First-principles data

compound	symmetry	case	functional	result
Bi$_{4}$Ge$_{3}$O$_{12}$ (BGO)	I4/mmm	uniaxial strain ε = +4.5% along [110]	TASK	median optical transition energy 8.024 eV
MgPb3S3Se	R3m	+1.5% biaxial strain in the (0001) plane	r²SCAN	median optical transition energy 3.600 eV; strain energy per atom 3.026 meV atom⁻¹; mean in-plane stress (negative in compression) 1.313 GPa
Hg$_{2}$MgSe$_{6}$Zn$_{3}$	Pmm2	-	Hartree-Fock	median optical transition energy 12.79 eV
cotunnite HfO2	Pnma	+2% uniaxial strain along [010], other dimensions held	r²SCAN	median optical transition energy 9.361 eV; strain energy per atom 4.079 meV atom⁻¹; applied uniaxial stress (σ > 0 for tension) 6.898 GPa
Ag2InGaS4	I-42m	-	r²SCAN	median optical transition energy 5.727 eV
HfO$_{8}$Si$_{2}$Zr	P$\bar{4}$2m	lattice fixed to that of HfZrTi$_{2}$O$_{8}$	PBEsol	median optical transition energy 7.835 eV
KSc2NbO6	R3	-	PBEsol	median optical transition energy 7.380 eV
Al$_{4}$BaPbSe$_{4}$Te$_{4}$	C222	lattice fixed to that of BaCaAl$_{4}$Se$_{4}$Te$_{4}$	r²SCAN	median optical transition energy 5.012 eV